Calculated properties

formula & space group & functional & result \\
\hline
orthorhombic V3SrSi2 & Cmcm & r²SCAN & volume 18.6 Å³ per atom \\
trigonal GeW2S6 & P-3m1 & r2SCAN+rVV10 & formation energy -0.67 eV per atom \\
trigonal Mo2YN3 & P-31m & r²SCAN & volume 12.2 Å³ per atom \\
hexagonal Co3W & P-6m2 & r2SCAN+DMFT at 600 K with a fixed double counting & magnetic ions' share of the states at the poorer edge of the gap by DMFT, taken as 0 if there is no gap or a wide band sets it 0.00 % \\
orthorhombic Fe2Pb2O5 & Ima2 & r2SCAN+U & magnetic moment 0.00 μB per atom \\
hexagonal FeScGe & P-62m & r²SCAN & volume 16.4 Å³ per atom \\
monoclinic Ti5Si2O & C2/m & r²SCAN & density 4.61 g/cm³; energy above competing phases 62 meV/atom; cohesive energy 5.66 eV/atom; states at Fermi level 0.56 per eV per atom \\
orthorhombic Cu2W5V3 & Pbcm & r²SCAN & volume 14.2 Å³ per atom \\
tetragonal CrMgAs & P4/nmm & r2SCAN+rVV10 & bulk modulus 77 GPa \\
orthorhombic Pt3Mn4Li & Pmmm & r²SCAN & density 11.68 g/cm³; energy above competing phases 47 meV/atom; cohesive energy 4.51 eV/atom; states at Fermi level 0.42 per eV per atom \\
monoclinic Ru2MnCrBa2H12 & Pc & r2SCANh & volume 11.5 Å³ per atom \\
Pb7C2 & R-3m & r²SCAN & volume 25.9 Å³ per atom \\